DFT-r2SCAN gives a hafnium substitutional on scandium in BiO6ScSr2 (P21/c) (1 in 4) a cell parameter a of 5.806 Å, a unit-cell edge length b of 5.866 Å, a length of lattice vector c of 10.07 Å, a mean dopant–neighbour distance over the 6 closest atoms of 2.077 Å and a change in average atomic volume of 1.525 %.